VMn4Al3 (P4/mmm) by r²SCAN → average Bader volume per V atom 11.8 Å³, average Bader volume per Mn atom 15.8 Å³, average Bader volume per Al atom 12.5 Å³
Al2RhCo (P4/mmm) by r²SCAN → average Bader volume per Co atom 17.9 Å³, average Bader volume per Rh atom 21.2 Å³, average Bader volume per Al atom 5.1 Å³
ZnZr6Te2 (P-62m) by r²SCAN → average Bader volume per Zr atom 18.9 Å³, average Bader volume per Zn atom 21.2 Å³, average Bader volume per Te atom 30.8 Å³
AuRh2Nb (Pmmn) by r²SCAN → average Bader volume per Nb atom 12.5 Å³, average Bader volume per Rh atom 15.7 Å³, average Bader volume per Au atom 17.6 Å³
TaRh2Zn (I4/mmm) by r²SCAN → average Bader volume per Ta atom 12.8 Å³, average Bader volume per Rh atom 17.2 Å³, average Bader volume per Zn atom 11.2 Å³
ScYSi4CN6 (P6_3mc) by r²SCAN → average Bader volume per Y atom 15.2 Å³, average Bader volume per Sc atom 8.7 Å³, average Bader volume per Si atom 3.3 Å³, average Bader volume per C atom 16.4 Å³, average Bader volume per N atom 15.5 Å³
SrCuSb (P-6m2) by r²SCAN+rVV10 → average Bader volume per Sr atom 20.1 Å³, average Bader volume per Cu atom 21.1 Å³, average Bader volume per Sb atom 36.6 Å³
cubic rubidium hexafluorogermanate (Fm-3m) by r²SCAN → average Bader volume per Rb atom 25.2 Å³, average Bader volume per Ge atom 5.4 Å³, average Bader volume per F atom 15.7 Å³
pyrite-type plumbic oxide (Pa-3) by r²SCAN → average Bader volume per Pb atom 13.7 Å³, average Bader volume per O atom 12.4 Å³
PdCuAg2F6 (P2_1/c) by r²SCAN+U → average Bader volume per Ag atom 18.4 Å³, average Bader volume per Cu atom 8.7 Å³, average Bader volume per Pd atom 14.0 Å³, average Bader volume per F atom 12.1 Å³
SnNb2Ti (P4_2/mmc) by r²SCAN → average Bader volume per Ti atom 13.0 Å³, average Bader volume per Nb atom 18.4 Å³, average Bader volume per Sn atom 24.1 Å³
PbAu2Y2 (P4_2/mnm) by r²SCAN → average Bader volume per Y atom 15.8 Å³, average Bader volume per Au atom 28.2 Å³, average Bader volume per Pb atom 31.6 Å³
Ti5NbMn6 (Immm) by r²SCAN → average Bader volume per Ti atom 10.2 Å³, average Bader volume per Nb atom 15.2 Å³, average Bader volume per Mn atom 16.4 Å³
AuPt3Ba6 (P2_1/m) by r²SCAN → average Bader volume per Ba atom 33.0 Å³, average Bader volume per Pt atom 44.0 Å³, average Bader volume per Au atom 46.0 Å³
PtCo2 (Cmcm) by r²SCAN → average Bader volume per Co atom 10.2 Å³, average Bader volume per Pt atom 16.8 Å³
RbCsBr2 (P4/mmm) by r²SCAN+rVV10 → average Bader volume per Cs atom 35.8 Å³, average Bader volume per Rb atom 28.0 Å³, average Bader volume per Br atom 40.6 Å³
Ga3Zn4La2Si (P-4m2) by r²SCAN → average Bader volume per La atom 22.7 Å³, average Bader volume per Zn atom 16.8 Å³, average Bader volume per Ga atom 19.7 Å³, average Bader volume per Si atom 20.9 Å³
CsCl-type thallium monobromide by r²SCAN+rVV10 → average Bader volume per Tl atom 28.8 Å³, average Bader volume per Br atom 32.7 Å³
Gd3LaO4Cl4 (Amm2) by r²SCAN → average Bader volume per La atom 18.4 Å³, average Bader volume per Gd atom 15.3 Å³, average Bader volume per O atom 12.3 Å³, average Bader volume per Cl atom 25.7 Å³
C17H10N2O4 (P-1) by r²SCAN+rVV10 → average Bader volume per C atom 9.5 Å³, average Bader volume per H atom 6.3 Å³, average Bader volume per O atom 18.2 Å³, average Bader volume per N atom 10.9 Å³
HgRb2O2 (I4/mmm) by r²SCAN → average Bader volume per Rb atom 26.8 Å³, average Bader volume per Hg atom 32.3 Å³, average Bader volume per O atom 18.0 Å³
PbHgPaBr6 (P-31c) by r²SCAN+rVV10 → average Bader volume per Pb atom 25.8 Å³, average Bader volume per Hg atom 43.3 Å³, average Bader volume per Pa atom 21.1 Å³, average Bader volume per Br atom 41.8 Å³
Al4Ir2RhLa (R-3m) by r²SCAN → average Bader volume per La atom 24.4 Å³, average Bader volume per Rh atom 19.7 Å³, average Bader volume per Ir atom 31.4 Å³, average Bader volume per Al atom 8.0 Å³
C10H14F3NO3S (P2_1) by r²SCAN+rVV10 → average Bader volume per C atom 8.1 Å³, average Bader volume per H atom 6.3 Å³, average Bader volume per O atom 16.5 Å³, average Bader volume per N atom 12.6 Å³, average Bader volume per S atom 14.2 Å³, average Bader volume per F atom 15.9 Å³
Sn4In2Mg3 (C2/m) by r²SCAN → average Bader volume per Mg atom 8.4 Å³, average Bader volume per In atom 28.9 Å³, average Bader volume per Sn atom 34.7 Å³
TiTa2Sn (P4/mmm) by r²SCAN → average Bader volume per Ti atom 11.4 Å³, average Bader volume per Ta atom 19.3 Å³, average Bader volume per Sn atom 23.1 Å³
Ga2RhNiY (P4/nmm) by r²SCAN → average Bader volume per Y atom 15.4 Å³, average Bader volume per Ni atom 17.0 Å³, average Bader volume per Rh atom 19.7 Å³, average Bader volume per Ga atom 15.8 Å³
ScPd2AgGa2 (P-3m1) by r²SCAN → average Bader volume per Sc atom 10.9 Å³, average Bader volume per Pd atom 20.0 Å³, average Bader volume per Ag atom 17.1 Å³, average Bader volume per Ga atom 15.0 Å³
Ga3CoSr (P6_3/mmc) by r²SCAN → average Bader volume per Sr atom 18.3 Å³, average Bader volume per Co atom 14.8 Å³, average Bader volume per Ga atom 20.8 Å³
In5Cu3Ca2 (Cmc2_1) by r²SCAN → average Bader volume per Ca atom 14.2 Å³, average Bader volume per Cu atom 19.2 Å³, average Bader volume per In atom 25.2 Å³
FeCr5 (Cmmm) by r²SCAN → average Bader volume per Cr atom 12.3 Å³, average Bader volume per Fe atom 13.6 Å³
Cu2Pt3Fe (Cmmm) by r²SCAN → average Bader volume per Fe atom 9.4 Å³, average Bader volume per Pt atom 17.3 Å³, average Bader volume per Cu atom 10.2 Å³